Relaxed structures from a DFT study of Be on Ga's site at the As core of the Lomer edge dislocation in GaAs (F-43m)

They can include metastable forms and reference structures, such as a clean host or a free molecule. Learned potentials proposed many of the starting structures, and made any amorphous part.

The defect in the dipole's cell (As280BeGa279, net moment 0.6 μB), relaxed in r2SCAN:
560
Lattice="19.9079 -20.1493 -2.0116 19.9108 20.1493 1.9971 0 0 16.0337" pbc="T T T"
Ga 19.943 -18.002 -0.008
As 22.04 -16.565 -0.009
As 18.067 -16.51 -0.009
Ga 24.434 -12.284 -0.01
Ga 20.442 -12.249 -0.009
Ga 16.545 -12.142 -0.008
Ga 12.623 -11.991 -0.017
As 26.513 -10.884 -0.01
As 18.532 -10.753 -0.007
As 22.456 -10.812 -0.01
As 10.614 -10.675 -0.007
As 14.631 -10.685 -0.01
Ga 8.626 -6.676 -0.003
Ga 12.601 -6.676 -0.007
Ga 16.505 -6.564 -0.007
Ga 20.378 -6.475 -0.008
Ga 24.39 -6.462 -0.01
Ga 28.474 -6.372 -0.011
Ga 32.577 -6.373 -0.012
As 10.616 -5.365 -0.003
As 6.721 -5.225 -0.002
As 14.508 -5.225 -0.005
As 18.362 -5.037 -0.007
As 22.326 -5.025 -0.009
As 26.366 -4.966 -0.013
As 34.689 -4.972 -0.013
As 30.525 -4.848 -0.013
Ga 9.393 -1.242 -0.004
Ga 11.828 -1.243 -0.002
Ga 5.545 -0.823 -0.001
Ga 15.681 -0.822 -0.006
Ga 1.531 -0.741 -0.001
Ga 19.703 -0.739 -0.008
Ga 23.748 -0.688 -0.011
Ga 37.309 -0.694 -0.015
Ga 27.869 -0.56 -0.018
Ga 33.2 -0.599 -0.015
Ga 28.794 2.666 1.937
As 19.549 -19.403 1.997
Ga 18.288 -15.095 1.995
Ga 22.256 -15.141 1.995
As 20.327 -13.672 1.995
As 24.347 -13.738 1.994
As 16.471 -13.519 1.996
Ga 18.536 -9.361 1.997
Ga 22.462 -9.365 1.994
Ga 26.505 -9.392 1.994
Ga 30.526 -9.4 1.993
Ga 10.615 -9.335 1.997
Ga 14.628 -9.338 1.994
As 8.607 -8.017 2.001
As 12.626 -8.018 1.997
As 16.579 -7.935 1.996
As 20.475 -7.899 1.996
As 24.47 -7.926 1.994
As 28.514 -7.874 1.993
Ga 10.609 -4.035 2
Ga 6.835 -3.865 2.003
Ga 14.388 -3.864 1.998
Ga 18.168 -3.625 1.997
Ga 22.145 -3.592 1.995
Ga 26.243 -3.503 1.988
Ga 34.82 -3.514 1.991
Ga 30.521 -3.35 1.992
As 8.786 -2.517 2
As 12.438 -2.519 2.003
As 5.113 -2.215 2.003
As 16.115 -2.214 1.999
As 20.056 -2.147 1.996
As 24.07 -2.112 1.992
As 36.985 -2.116 1.99
As 28.239 -1.999 1.98
As 32.821 -2.017 1.989
Ga 8.181 1.908 2.001
Ga 13.045 1.906 2.002
Ga 4.05 2.098 2.003
Ga 17.181 2.097 1.999
Ga 21.202 2.147 1.996
Ga 25.146 2.212 1.988
Ga 35.913 2.207 1.986
Ga 32.24 2.684 1.975
As 10.616 3.104 2.001
As 6.239 3.465 2.001
As 14.992 3.461 2.002
As 19.102 3.581 1.999
As 23.077 3.64 1.995
As 26.781 3.942 1.981
As 34.27 3.931 1.987
As 30.513 4.287 1.978
Ga 8.602 7.719 2.001
Ga 12.634 7.718 2.001
Ga 16.708 7.862 2
Ga 20.702 7.896 1.997
Ga 24.604 7.993 1.983
Ga 28.51 8.161 1.983
As 10.618 9.243 2.001
As 14.63 9.264 2
As 18.688 9.333 2
As 22.617 9.386 1.994
As 26.507 9.47 1.994
Ga 24.636 13.583 1.996
Ga 16.757 13.682 1.999
Ga 20.766 13.67 1.998
As 18.819 15.121 1.998
As 22.779 15.11 1.997
Ga 19.944 -18.002 4.001
As 22.041 -16.565 3.999
As 18.068 -16.51 4
Ga 24.434 -12.284 3.998
Ga 20.442 -12.249 4
Ga 16.544 -12.144 4.001
Ga 12.629 -11.983 4.002
As 26.513 -10.884 3.998
As 18.531 -10.754 4.001
As 22.456 -10.811 3.999
As 10.615 -10.673 4.004
As 14.636 -10.679 4.001
Ga 8.626 -6.677 4.006
Ga 12.6 -6.677 4.001
Ga 16.503 -6.567 4.001
Ga 20.378 -6.475 4
Ga 24.39 -6.462 3.997
Ga 28.473 -6.374 3.997
Ga 32.579 -6.375 3.996
As 10.616 -5.366 4.005
As 6.721 -5.226 4.007
As 14.508 -5.225 4.003
As 18.361 -5.039 4.001
As 22.326 -5.025 3.999
As 26.366 -4.966 3.993
As 34.69 -4.973 3.996
As 30.526 -4.851 3.995
Ga 9.393 -1.241 4.005
Ga 11.828 -1.244 4.006
Ga 5.546 -0.823 4.007
Ga 15.681 -0.822 4.003
Ga 1.533 -0.742 4.008
Ga 19.701 -0.741 4
Ga 23.744 -0.695 3.998
Ga 37.314 -0.696 3.994
Ga 27.837 -0.614 3.995
Ga 33.218 -0.614 3.994
As 7.745 0.525 4.005
As 13.482 0.522 4.007
As 3.672 0.695 4.007
As 17.56 0.693 4.003
As 21.595 0.747 4.001
As 25.633 0.823 3.997
As 35.423 0.82 3.993
As 29.278 1.361 3.979
As 31.763 1.354 3.99
Ga 10.617 4.633 4.005
Ga 6.403 4.909 4.005
Ga 14.828 4.906 4.005
Ga 18.885 5.005 4.003
Ga 22.855 5.051 3.999
Ga 26.683 5.3 3.988
Ga 34.366 5.302 3.992
Ga 30.521 5.57 3.988
As 8.582 6.212 4.005
As 12.651 6.211 4.005
As 16.794 6.407 4.005
As 20.815 6.474 4.003
As 24.67 6.631 3.998
As 28.516 6.84 3.996
As 32.53 6.836 3.993
Ga 14.639 10.756 4.004
Ga 18.683 10.779 4.004
Ga 22.609 10.781 3.998
Ga 26.51 10.813 3.997
As 16.675 12.22 4.004
As 20.669 12.244 4.001
As 24.56 12.214 4
As 12.63 12.275 4.004
Ga 22.973 16.522 4.001
Ga 19.004 16.553 4.002
As 21.087 18.002 4.001
As 19.548 -19.403 6.005
Ga 18.288 -15.095 6.006
Ga 22.256 -15.141 6.004
As 20.327 -13.672 6.004
As 24.347 -13.738 6.002
As 16.471 -13.519 6.007
Ga 18.536 -9.361 6.005
Ga 22.462 -9.364 6.003
Ga 26.505 -9.392 6.002
Ga 10.615 -9.335 6.01
Ga 14.628 -9.339 6.009
As 8.607 -8.017 6.011
As 12.626 -8.017 6.007
As 16.579 -7.936 6.007
As 20.475 -7.899 6.004
As 24.47 -7.924 6.003
As 28.514 -7.874 6.002
Ga 10.609 -4.035 6.008
Ga 6.835 -3.865 6.011
Ga 14.388 -3.864 6.006
Ga 18.167 -3.625 6.004
Ga 22.142 -3.593 6.004
Ga 26.233 -3.515 6.002
Ga 34.822 -3.517 6.001
Ga 30.524 -3.359 6.001
As 8.786 -2.517 6.008
As 12.438 -2.519 6.012
As 5.113 -2.215 6.011
As 16.115 -2.214 6.007
As 20.055 -2.147 6.005
As 24.068 -2.114 6.004
As 36.986 -2.116 5.999
As 28.231 -2.017 6.001
As 32.822 -2.019 6
Ga 8.181 1.908 6.009
Ga 13.045 1.906 6.01
Ga 4.05 2.098 6.011
Ga 17.181 2.096 6.007
Ga 21.199 2.146 6.005
Ga 25.139 2.205 6.005
Ga 35.916 2.207 5.998
Ga 28.793 2.681 6.002
Ga 32.252 2.681 6.001
As 10.616 3.104 6.01
As 6.239 3.465 6.009
As 14.992 3.461 6.011
As 19.101 3.581 6.008
As 23.075 3.639 6.006
As 26.773 3.939 6.002
As 34.276 3.935 6
As 30.523 4.283 6.001
Ga 8.602 7.719 6.01
Ga 12.633 7.718 6.009
Ga 16.707 7.862 6.009
Ga 20.7 7.896 6.007
Ga 24.597 8.004 6.004
Ga 28.509 8.168 6.002
As 10.617 9.243 6.009
As 14.63 9.264 6.008
As 18.686 9.333 6.009
As 22.61 9.393 6.006
As 26.504 9.473 6.004
Ga 24.636 13.582 6.005
Ga 16.758 13.682 6.008
Ga 20.768 13.667 6.007
As 18.82 15.12 6.006
As 22.78 15.109 6.005
Ga 19.943 -18.002 8.01
As 22.04 -16.565 8.008
As 18.067 -16.51 8.01
Ga 24.434 -12.284 8.007
Ga 20.442 -12.249 8.008
Ga 16.545 -12.142 8.011
Ga 12.622 -11.993 8.023
As 26.513 -10.884 8.007
As 18.532 -10.753 8.009
As 22.456 -10.811 8.007
As 10.614 -10.674 8.014
As 14.63 -10.685 8.014
Ga 8.626 -6.676 8.015
Ga 12.601 -6.676 8.01
Ga 16.505 -6.564 8.009
Ga 20.378 -6.475 8.008
Ga 24.389 -6.463 8.009
Ga 28.473 -6.374 8.006
Ga 32.579 -6.376 8.006
As 10.616 -5.365 8.013
As 6.721 -5.225 8.015
As 14.508 -5.225 8.012
As 18.362 -5.037 8.009
As 22.326 -5.025 8.008
As 26.365 -4.966 8.011
As 34.689 -4.973 8.006
As 30.526 -4.851 8.007
Ga 9.393 -1.242 8.013
Ga 11.828 -1.244 8.015
Ga 5.545 -0.823 8.015
Ga 15.681 -0.823 8.011
Ga 1.532 -0.742 8.016
Ga 19.701 -0.741 8.01
Ga 23.743 -0.694 8.01
Ga 37.314 -0.696 8.004
Ga 27.837 -0.613 8.007
Ga 33.218 -0.614 8.006
As 7.745 0.525 8.013
As 13.482 0.522 8.015
As 3.672 0.695 8.016
As 17.56 0.693 8.012
As 21.595 0.747 8.01
As 25.633 0.823 8.012
As 35.423 0.821 8.004
As 29.278 1.361 8.023
As 31.764 1.354 8.012
Ga 10.617 4.633 8.014
Ga 6.403 4.909 8.014
Ga 14.828 4.906 8.014
Ga 18.885 5.005 8.013
Ga 22.855 5.051 8.013
Ga 26.683 5.299 8.015
Ga 34.366 5.302 8.009
Ga 30.522 5.57 8.014
As 8.582 6.212 8.014
As 12.651 6.211 8.014
As 16.794 6.407 8.014
As 20.815 6.474 8.012
As 24.67 6.631 8.01
As 28.516 6.84 8.007
As 32.53 6.836 8.006
Ga 10.618 10.749 8.013
Ga 14.639 10.756 8.013
Ga 18.683 10.779 8.013
Ga 22.609 10.781 8.014
Ga 26.51 10.814 8.011
As 16.675 12.22 8.012
As 20.669 12.244 8.012
As 24.56 12.215 8.01
As 12.63 12.275 8.013
Ga 22.973 16.522 8.01
Ga 19.004 16.553 8.01
As 21.087 18.001 8.009
As 19.546 -19.403 10.014
Ga 18.288 -15.095 10.015
Ga 22.256 -15.141 10.013
As 20.327 -13.672 10.012
As 24.347 -13.738 10.011
As 16.473 -13.517 10.014
Ga 18.537 -9.36 10.013
Ga 22.462 -9.365 10.012
Ga 26.505 -9.392 10.011
Ga 30.526 -9.4 10.01
Ga 10.615 -9.334 10.018
Ga 14.631 -9.335 10.013
As 8.607 -8.016 10.019
As 12.626 -8.017 10.015
As 16.582 -7.933 10.014
As 20.476 -7.898 10.013
As 24.47 -7.926 10.012
As 28.514 -7.874 10.011
Ga 10.609 -4.034 10.017
Ga 6.835 -3.864 10.02
Ga 14.389 -3.864 10.015
Ga 18.168 -3.624 10.014
Ga 22.144 -3.593 10.013
Ga 26.24 -3.505 10.017
Ga 34.819 -3.514 10.01
Ga 30.52 -3.35 10.01
As 8.786 -2.517 10.016
As 12.438 -2.518 10.02
As 5.112 -2.215 10.02
As 16.115 -2.214 10.016
As 20.056 -2.146 10.015
As 24.069 -2.113 10.014
As 36.985 -2.116 10.008
As 28.237 -2.002 10.021
As 32.82 -2.017 10.012
Ga 8.181 1.908 10.018
Ga 13.045 1.906 10.018
Ga 4.05 2.098 10.02
Ga 17.181 2.097 10.016
Ga 21.201 2.148 10.015
Ga 25.146 2.21 10.022
Ga 35.912 2.208 10.01
Ga 32.24 2.683 10.029
As 10.616 3.104 10.018
As 6.239 3.465 10.018
As 14.992 3.461 10.019
As 19.101 3.581 10.017
As 23.076 3.64 10.017
As 26.779 3.942 10.023
As 34.269 3.932 10.013
As 30.514 4.287 10.024
Ga 8.602 7.719 10.018
Ga 12.633 7.718 10.018
Ga 16.708 7.862 10.018
Ga 20.702 7.896 10.017
Ga 24.605 7.992 10.026
Ga 28.51 8.163 10.019
As 10.618 9.243 10.018
As 14.63 9.264 10.017
As 18.687 9.333 10.017
As 22.617 9.386 10.019
As 26.506 9.47 10.015
Ga 24.636 13.583 10.015
Ga 16.758 13.682 10.017
Ga 20.766 13.67 10.016
As 18.819 15.121 10.015
As 22.779 15.11 10.014
Ga 28.794 2.668 10.065
Ga 19.938 -18.001 12.018
As 22.038 -16.565 12.016
As 18.059 -16.511 12.017
Ga 24.435 -12.284 12.015
Ga 20.443 -12.249 12.017
Ga 16.547 -12.141 12.018
Ga 12.632 -11.983 12.019
As 26.514 -10.884 12.015
As 18.534 -10.753 12.018
As 22.457 -10.811 12.016
As 10.615 -10.675 12.021
As 14.638 -10.678 12.018
Ga 8.626 -6.676 12.023
Ga 12.601 -6.676 12.018
Ga 16.505 -6.564 12.018
Ga 20.378 -6.475 12.017
Ga 24.39 -6.462 12.016
Ga 28.474 -6.372 12.014
Ga 32.576 -6.372 12.014
As 10.616 -5.365 12.022
As 6.721 -5.225 12.023
As 14.508 -5.225 12.02
As 18.362 -5.037 12.018
As 22.326 -5.025 12.017
As 26.365 -4.967 12.017
As 34.688 -4.971 12.014
As 30.525 -4.847 12.015
Ga 9.393 -1.241 12.021
Ga 11.828 -1.243 12.023
Ga 5.545 -0.823 12.024
Ga 15.681 -0.822 12.02
Ga 1.531 -0.741 12.025
Ga 19.702 -0.739 12.019
Ga 23.747 -0.689 12.018
Ga 37.309 -0.694 12.013
Ga 27.874 -0.555 12.015
Ga 33.199 -0.6 12.016
As 7.744 0.525 12.022
As 13.483 0.522 12.024
As 3.671 0.695 12.024
As 17.56 0.693 12.02
As 21.596 0.747 12.018
As 25.632 0.825 12.023
As 35.416 0.819 12.012
As 31.728 1.351 12.027
Ga 10.617 4.633 12.022
Ga 6.403 4.909 12.022
Ga 14.829 4.906 12.023
Ga 18.888 5.005 12.022
Ga 22.861 5.055 12.023
Ga 34.368 5.307 12.017
As 8.582 6.212 12.022
As 12.652 6.211 12.022
As 16.796 6.406 12.023
As 20.818 6.474 12.021
As 24.691 6.613 12.028
As 28.519 6.83 12.016
As 32.518 6.822 12.023
Ga 14.639 10.756 12.022
Ga 18.682 10.78 12.021
Ga 22.607 10.783 12.02
Ga 26.51 10.814 12.019
As 16.675 12.22 12.021
As 20.668 12.246 12.019
As 24.56 12.215 12.018
As 12.629 12.275 12.022
Ga 22.972 16.523 12.019
Ga 19.003 16.554 12.02
As 21.086 18.002 12.018
As 29.242 1.451 12.142
Ga 26.702 5.261 12.073
Ga 30.516 5.539 12.068
As 19.546 -19.403 14.022
Ga 18.288 -15.095 14.02
Ga 22.257 -15.141 14.02
As 20.327 -13.672 14.02
As 24.347 -13.738 14.019
As 16.474 -13.517 14.022
Ga 18.537 -9.36 14.022
Ga 22.462 -9.365 14.02
Ga 26.505 -9.391 14.019
Ga 30.526 -9.4 14.019
Ga 10.615 -9.334 14.023
Ga 14.631 -9.335 14.022
As 8.607 -8.016 14.027
As 12.626 -8.017 14.023
As 16.582 -7.933 14.023
As 20.476 -7.899 14.021
As 24.47 -7.925 14.02
As 28.514 -7.873 14.019
Ga 10.609 -4.034 14.025
Ga 6.835 -3.864 14.028
Ga 14.388 -3.864 14.023
Ga 18.169 -3.624 14.022
Ga 22.145 -3.591 14.021
Ga 26.244 -3.502 14.019
Ga 34.816 -3.511 14.018
Ga 30.51 -3.344 14.019
As 8.786 -2.517 14.025
As 12.438 -2.518 14.029
As 5.112 -2.215 14.028
As 16.115 -2.214 14.024
As 20.056 -2.146 14.022
As 24.07 -2.112 14.021
As 36.984 -2.116 14.016
As 28.231 -1.997 14.016
As 32.816 -2.016 14.018
Ga 8.18 1.908 14.026
Ga 13.047 1.906 14.027
Ga 4.048 2.099 14.028
Ga 17.188 2.098 14.024
Ga 21.221 2.151 14.022
Ga 25.196 2.249 14.019
Ga 35.898 2.212 14.015
Be 28.83 2.69 14.021
Ga 32.22 2.704 14.016
As 10.616 3.104 14.026
As 6.238 3.465 14.026
As 14.995 3.46 14.027
As 19.112 3.58 14.025
As 23.1 3.641 14.023
As 26.952 3.842 14.019
As 34.257 3.937 14.018
As 30.39 4.182 14.018
Ga 8.602 7.719 14.027
Ga 12.633 7.719 14.026
Ga 16.708 7.862 14.026
Ga 20.701 7.897 14.024
Ga 24.597 7.998 14.021
Ga 28.51 8.16 14.019
As 10.618 9.243 14.026
As 14.63 9.264 14.026
As 18.687 9.333 14.025
As 22.612 9.391 14.023
As 26.506 9.469 14.021
Ga 24.635 13.583 14.022
Ga 16.757 13.683 14.025
Ga 20.766 13.67 14.024
As 18.818 15.122 14.024
As 22.779 15.11 14.022
As 29.243 1.446 15.895
As 7.745 0.525 16.03
As 13.483 0.522 16.032
As 3.671 0.695 16.033
As 17.561 0.693 16.029
As 21.597 0.747 16.026
As 25.633 0.826 16.019
As 35.415 0.819 16.019
As 31.729 1.353 16.008
Ga 10.617 4.633 16.03
Ga 6.403 4.909 16.031
Ga 14.83 4.906 16.03
Ga 18.888 5.005 16.027
Ga 22.861 5.055 16.021
Ga 26.7 5.26 15.963
Ga 34.368 5.307 16.018
Ga 30.519 5.539 15.967
As 8.582 6.212 16.031
As 12.652 6.211 16.03
As 16.796 6.406 16.03
As 20.818 6.474 16.028
As 24.691 6.614 16.015
As 28.519 6.827 16.02
As 32.519 6.824 16.012
Ga 14.639 10.757 16.029
Ga 18.682 10.78 16.029
Ga 22.607 10.784 16.026
Ga 26.51 10.814 16.023
As 16.675 12.22 16.029
As 20.668 12.246 16.028
As 24.56 12.215 16.026
As 12.629 12.276 16.03
Ga 22.972 16.523 16.027
Ga 19.002 16.554 16.028
As 21.086 18.002 16.026
